Compound	Symmetry	Case	Functional	Remark	Substitution energy [eV]
tetragonal lead(II,IV) oxide	-	thallium replacing lead (Tl(Pb)) (3-fold site), 1 out of 12	MACE-MPA-0 (machine-learned potential)	-	1.37
La2Ni2Ga	C2/c	indium replacing gallium (In(Ga)), 1 out of 6	DFT-r2SCAN	-	0.27
NiAs-type titanium monoselenide	P6_3/mmc	cadmium replacing titanium (Cd(Ti)), 1 out of 18	r2SCAN+SOC	-	2.47
Cu4Zn8Sn	C2/m	cadmium replacing zinc (Cd(Zn)) (14-fold site), 1 out of 16	PET-MAD-S 1.6 (machine-learned potential)	-	0.29
beta-CuCNS	P6_3mc	hafnium replacing copper (Hf(Cu)), 1 out of 8	r2SCAN+D3(BJ)	-	1.84
Ta2AgCuAl2	Pm	tungsten replacing tantalum (W(Ta)) (next to 2 Ag, 7 Al, 3 Cu and 4 Ta), 1 out of 12	DFT-HSE06	doubtful: it includes the strain energy of another functional's geometry	0.74
zinc blende gallium(III) phosphide	F-43m	vanadium replacing gallium, 1 out of 27	MS1	doubtful: it includes the strain energy of another functional's geometry	0.49
LaRhIn2	Cmcm	cobalt replacing rhodium (Co(Rh)), 1 out of 8	PET-OMat-S (machine-learned potential)	-	1.30
BaCaZn2Ga2	P-3m1	Tl substituting for Ga, 1 in 8	DFT-PBEsol	-	0.24
1T-titanium(IV) sulfide	P-3m1	fluorine replacing sulfur (F(S)), 1 out of 18	r2SCAN+rVV10	-	-2.55
InAl5As3Sb3	P3m1	Si substituting for In, 1 in 4	N12	-	1.08
MgCdZn2O4	I-4	germanium replacing cadmium (Ge(Cd)), 1 out of 5	r2SCAN+D3(BJ)	doubtful	0.94
palladium silicide (Pd2Si)	P31m	sodium replacing silicon (Na(Si)) (site 2 of 2), 1 out of 9	optB88-vdW	doubtful: it includes the strain energy of another functional's geometry	1.44
AcZn2PN4	I-42m	carbon replacing nitrogen (C(N)), 1 out of 16	DFT-r2SCAN	-	2.97
PdAuO2	P6_3/mmc	indium replacing gold (In(Au)), 1 out of 8	DFT-PBEsol	-	-1.11
Hf2MoRu	P4/mmm	manganese replacing ruthenium (Mn(Ru)), 1 out of 8	DFT-r2SCAN	-	1.97